Compound; Space group; System; Theory; Remark; Result
O interstitial near SiO2 on polar-face 4H-SiC; -; 3.1 Å into the amorphous SiO2 from interface 1, the Si face, (0001), of 4H-SiC against SiO2, bonded to 1 O + 1 Si at charge 0, bonded to 2 Si at charge -2; hybrid DFT (HSE06); "one site in one model; a metastable level; this method missed its lab check; includes rebonding"; mass-weighted displacement ΔQ between the charge states (0/-1) 11.0 amu^½ Å
monoclinic hafnia; P21/c; complex formed by an O-site vacancy and Sr incorporated on the Hf sublattice, 3-fold Hf-coordinated O site, mean distance 2.08 Å, total magnetic moment 0 μB for q = +2 and 1 μB for q = +1, metastable configuration for q = +2; hybrid DFT (HSE06); "may be a broken-symmetry spin state; one charge is never the lowest (negative U)"; "mass-weighted displacement ΔQ between the charge states (+2/+1) 5.47 amu^½ Å; largest displacement of an atom between the charge states (+2/+1) 0.27 Å"
HZO (HfZrO4); Pc; C incorporated on the O sublattice, O position, neighbour shell 2 Hf + 2 Zr averaging 2.19 Å, spin moment 0 μB at q = +2, 1 μB at q = +1, metastable at q = +1; DD-r2SCAN; "it has rearranged away from the named sites; one charge is never the lowest (negative U)"; "mass-weighted displacement ΔQ between the charge states (+2/+1) 3.32 amu^½ Å; largest displacement of an atom between the charge states (+2/+1) 0.22 Å"
cubic diamond (carbon); -; complex formed by an interstitial H atom and a native C interstitial, spin magnetic moments of 0 and 1 μB in charge states +1 and 0, respectively; HISS; -; "mass-weighted displacement ΔQ between the charge states (+1/0) 0.33 amu^½ Å; largest displacement of an atom between the charge states (+1/0) 0.03 Å"
ZB indium phosphide; -; Cr incorporated on the In sublattice, spin magnetic moments of 3 and 4 μB in charge states 0 and -1, respectively; HISS; -; "mass-weighted displacement ΔQ between the charge states (0/-1) 2.45 amu^½ Å; largest displacement of an atom between the charge states (0/-1) 0.13 Å"
wurtzite AlN; P63mc; Sb on N's site, net spin 2 μB at charge +2 and 1 μB at charge +1; HISS; the spin is unsure; "mass-weighted displacement ΔQ between the charge states (+2/+1) 1.34 amu^½ Å; largest displacement of an atom between the charge states (+2/+1) 0.09 Å"
cubic zinc telluride; -; Sb incorporated on the Zn sublattice, spin magnetic moments of 0 and 1 μB in charge states +1 and 0, respectively; hybrid DFT (HSE06); -; "mass-weighted displacement ΔQ between the charge states (+1/0) 11.43 amu^½ Å; largest displacement of an atom between the charge states (+1/0) 0.86 Å"
wurtzite gallium nitride; -; complex formed by a Ga-site vacancy and Si incorporated on the Ga sublattice, spin magnetic moments of 2 and 1 μB in charge states 0 and -1, respectively; HISS; the spin is unsure; "mass-weighted displacement ΔQ between the charge states (0/-1) 1.78 amu^½ Å; largest displacement of an atom between the charge states (0/-1) 0.11 Å"
diamond cubic silicon; -; complex formed by an interstitial Na atom and a substitutional C atom, spin magnetic moments of 1 and 0 μB in charge states 0 and -1, respectively; HISS; "one charge is never the lowest (negative U); the pair isn't bound at some charges"; "mass-weighted displacement ΔQ between the charge states (0/-1) 3.41 amu^½ Å; largest displacement of an atom between the charge states (0/-1) 0.52 Å"
baddeleyite (zirconium dioxide); -; N incorporated on the O sublattice, 3-fold Zr-coordinated O site, mean distance 2.09 Å, total magnetic moment 1 μB for q = +2 and 0 μB for q = +1, metastable configuration for q = +2; DFT (r2SCAN); one charge is never the lowest (negative U); "mass-weighted displacement ΔQ between the charge states (+2/+1) 2.03 amu^½ Å; largest displacement of an atom between the charge states (+2/+1) 0.17 Å"
hexagonal La2O3; P-3m1; C on O's site, net spin 0 μB at charge +6 and 1 μB at charge +5, in a metastable form at charge +5; DD-r2SCAN; "it has rearranged away from the named sites; one charge is never the lowest (negative U); an unsure charge correction"; "mass-weighted displacement ΔQ between the charge states (+6/+5) 6.72 amu^½ Å; largest displacement of an atom between the charge states (+6/+5) 0.71 Å"
anatase TiO2; I41/amd; Al on Ti's site, net spin 1 μB at charge 0 and 0 μB at charge -1; hybrid DFT (HSE06); the same atoms are lower as another defect; "mass-weighted displacement ΔQ between the charge states (0/-1) 2.25 amu^½ Å; largest displacement of an atom between the charge states (0/-1) 0.21 Å"
alpha-aluminum oxide; -; interstitial W atom, spin magnetic moments of 1 and 0 μB in charge states +1 and 0, respectively; hybrid DFT (HSE06); -; "mass-weighted displacement ΔQ between the charge states (+1/0) 1.00 amu^½ Å; largest displacement of an atom between the charge states (+1/0) 0.07 Å"
O interstitial near the amorphous HfO2/amorphous Al2O3 interface; -; z = 0.9 Å into a-Al2O3 (z = 0 at interface 2), nearest bonded atoms 2 O at q = +2, 2 Al and 2 Hf at q = -2; hybrid DFT (HSE06); "one site in one model; a metastable level; its depth differs with its charge; this method missed its lab check; includes rebonding"; mass-weighted displacement ΔQ between the charge states (+2/+1) 8.7 amu^½ Å
V_As near the interface of coherently strained Al0.25Ga0.75As on GaAs(001); -; distance from interface 1 into GaAs = 3.5 Å, 4 bonds to Ga; hybrid DFT (HSE06); "one site in one model; one charge is only metastable; this method missed its lab check"; mass-weighted displacement ΔQ between the charge states (+3/+1) 14.6 amu^½ Å
ZB gallium arsenide; -; Na incorporated on the Ga sublattice, spin magnetic moments of 0 and 1 μB in charge states 0 and -1, respectively; DD-r2SCAN; "the spin is unsure; may be a broken-symmetry spin state"; "mass-weighted displacement ΔQ between the charge states (0/-1) 4.37 amu^½ Å; largest displacement of an atom between the charge states (0/-1) 0.37 Å"